DFT results

MACE-MPA-0 (machine-learned potential) run on CrW3N4 in R-3m, No. 166 (remark: doubtful: it relaxed to a cell whose proportions differ from the given one's by over 8%) finished: atomic volume = 9.7 Å^3/atom
rSCAN run on TiTa in Cmmm, No. 65, +1% (001) biaxial strain finished: atomic volume = 17.6 Å^3/atom